O1 Se1 Zr1 (P4/nmm)
functional: GGA-PBEsol
c33: 237.4 GPa
c44: 97.06 GPa
νH: 0.272
longitudinal wave speed cL in a polycrystal: 6.247 km s⁻¹
polycrystalline transverse sound velocity: 3.495 km s⁻¹
Debye temperature ΘD from the average sound velocity: 473.6 K

ordered Hf₀.₅Ti₀.₅Se₁.₅Te₀.₅ (P3m1)
functional: r2SCAN+D3(BJ)
c33: 40.91 GPa
c44: 12.99 GPa
νH: 0.214